| Formula | Symmetry | Case | Theory | Remark | γ$_{surf}$ [J m⁻²] | experiment |
|---|---|---|---|---|---|---|
| L12 MgAg$_{3}$(111) surface | - | 9.4 Å thick film | PET-OMAD-S (machine-learned potential) | - | 0.95 | - |
| Hf$_{2}$N$_{2}$O(001) surface | C2/c | 7.2 Å thick film | DFT (PBEsol) | - | 1.35 | - |
| InS(010) surface | Pnnm | 5.3 Å thick film | DFT (PBE) | - | 0.64 | - |
| ZnSiN2 | R3m | (11-20) surface, 6.1 Å film | SevenNet-l3i5 (machine-learned potential) | - | 1.11 | - |
| Co$_{2}$ZrSi$_{2}$(100) surface | I4/mmm | 3.7 Å thick film | DFT (PBE) | doubtful: it includes the strain energy of another functional's geometry | 2.53 | - |
| GaAlO$_{3}$(100) surface | Pmn2$_{1}$ | 6.1 Å thick film | PBE+D3(BJ) | doubtful: it includes the strain energy of another functional's geometry | 0.99 | - |
| LiRhAl$_{2}$(110) surface | Fm$\bar{3}$m | 6.4 Å thick film | DFT (PBE) | doubtful: it includes the strain energy of another functional's geometry | 1.31 | - |
| rutile VO$_{2}$(100) surface | - | 4.6 Å thick film | PET-OMat-S (machine-learned potential) | - | 1.00 | - |
| WAl5 | P6322 | (10-10) surface, 8.4 Å film | DFT-LDA | - | 2.26 | - |
| monoclinic HfO$_{2}$(001) surface | - | 10.6 Å thick film | MACE-MPA-0 (machine-learned potential) | - | 1.19 | - |
| VCoSi(100) surface | Pnma | 5.9 Å thick film | MACE-MPA-0 (machine-learned potential) | - | 2.91 | - |
| hexagonal NbSi$_{2}$(0001) surface | - | 10.9 Å thick film | DFT (PBEsol) | - | 2.53 | - |
| tetragonal InTe(101) surface | - | 8.3 Å thick film | PET-OMat-S (machine-learned potential) | - | 0.29 | - |
| MgGaN(100) surface | P4/nmm | 7.9 Å thick film | PET-OMat-S (machine-learned potential) | - | 1.13 | - |
| B1 PbSe(001) surface | - | 15.6 Å thick film | rSCAN | - | 0.25 | - |
| alpha-quartz SiO$_{2}$(0001) surface | P3$_{2}$21 | 7.3 Å thick film | r2SCAN meta-GGA | - | 2.59 | SiO2 (quartz, P3121): mean surface energy 0.78 J/m² (powder) |
| vacancy-ordered double perovskite Rb$_{2}$TeCl$_{6}$(111) surface | - | 18.3 Å thick film | DFT (PBEsol) | doubtful: it includes the strain energy of another functional's geometry | 0.06 | - |
| FeNiB$_{2}$(010) surface | Pmn2$_{1}$ | 10.2 Å thick film | DFT (PBEsol) | doubtful | 2.84 | - |
| TeSe(100) surface | C2 | 22.0 Å thick film | DFT (PBE) | - | 0.34 | - |
| Ni2GeSi | Pmc21 | (010) surface, 5.7 Å film | PET-OMat-S (machine-learned potential) | - | 1.78 | - |
| PdNiGe(100) surface | P4/nmm | 7.2 Å thick film | r2SCAN meta-GGA | doubtful: it includes the strain energy of another functional's geometry | 1.66 | - |
| ZrTiN$_{2}$(11$\bar{2}$0) surface | P$\bar{6}$m2 | 4.6 Å thick film | DFT (PBEsol) | - | 2.77 | - |
| In$_{6}$Al(110) surface | C2/m | 9.6 Å thick film | PET-MAD-S 1.6 (machine-learned potential) | - | 0.37 | - |
| CuZr$_{2}$(001) surface | I4/mmm | 22.1 Å thick film | EAM (force field) | - | 1.30 | - |
| Co3ZnSi5 | P3m1 | (11-20) surface, 3.8 Å film | SevenNet-0 (machine-learned potential) | - | 1.21 | - |
| LiPd$_{2}$Cu(110) surface | Fm$\bar{3}$m | 6.4 Å thick film | DFT-LDA | doubtful: it includes the strain energy of another functional's geometry | 1.56 | - |
| Hf$_{3}$Zr$_{2}$C$_{5}$(010) surface | Immm | 9.3 Å thick film | SevenNet-l3i5 (machine-learned potential) | - | 1.82 | - |
| LiSi$_{2}$N$_{3}$(110) surface | Cmc2$_{1}$ | 4.6 Å thick film | WC | doubtful: it includes the strain energy of another functional's geometry | 1.78 | - |
| TiO$_{2}$ (anatase) | - | (100) face, 3.8 Å thick film | Buckingham (force field) | - | 1.58 | TiO2 (anatase, I41/amd): mean surface energy 0.7 J/m² |
| Cr$_{2}$SbTe(11$\bar{2}$0) surface | P$\bar{6}$m2 | 8.0 Å thick film | DFT-LDA | doubtful: it includes the strain energy of another functional's geometry | 1.10 | - |
| In2GaAs2Sb | Imm2 | (010) surface, 12.9 Å film | PET-MAD-S 1.6 (machine-learned potential) | - | 0.59 | - |
| WGe$_{2}$(100) surface | I4/mmm | 6.7 Å thick film | DFT (PBE) | - | 1.94 | - |